SiO2(101) (α-cristobalite, 4.9 Si–CH3 nm⁻²), F atom (in F2N; bonded to N; one of 2 alike) of reacted NF3 (split into CH3F2N (with CH3 from the slab, with no bond to the surface) and F (on Si)), coverage 0.61 × 10¹⁴ cm⁻²
functional: r2SCAN ΔSCF on r2SCAN+rVV10 geometries
remark: not checked against measurements; other products may be lower
F 1s binding energy shift relative to F bonded to N in gas-phase NF3: -2.82 eV
F 1s BE shift, initial-state part (reference: F bonded to N in gas-phase NF3): -1.71 eV
final-state contribution to the F 1s core-level shift relative to F bonded to N in gas-phase NF3: -1.11 eV

amorphous Al2O3 surface at a coverage of 7.2 OH per nm², F atom (bonded to Al of the surface; accepting an H bond from O) of reacted F2 (split into 2 × F (on Al)), coverage 0.90 × 10¹⁴ cm⁻²
functional: PBEsol ΔSCF on r2SCAN+rVV10 geometries
remark: not checked against measurements; one small patch, and a learned potential made the glass; the surface is metastable, as it has a lower form; other products may be lower
chemical shift ΔEb of the fluorine 1s binding energy relative to fluorine bonded to fluorine in F2 vapour: -5.67 eV